Calculated properties

Imma Zn2SnO4(100) [spinel (110)] on Fm-3m Ar(110) by r2SCAN+rVV10 -> work of separation W_sep 0.194 J m-2, smallest cross-interface atomic separation 2.69 Å, potential step due to the interface dipole 0.637 eV
cubic strontium fluoride (111) covered by fluorite thorium dioxide (111) by r2SCAN+rVV10 -> work of separation W_sep 1.52 J m-2, smallest cross-interface atomic separation 2.48 Å, potential step due to the interface dipole 0.287 eV